First-principles data

HSE06 ΔSCF on r2SCAN geometries run on alpha-quartz SiO2 (P3221), C on Si's site next to F on O's site, charge +1, atom: C with 3 O at 1.28 to 1.29 Å, part of the defect (remark: such values missed their lab check) finished: C 1s core-level shift with respect to C_Si in the 0 charge state = 1.38 eV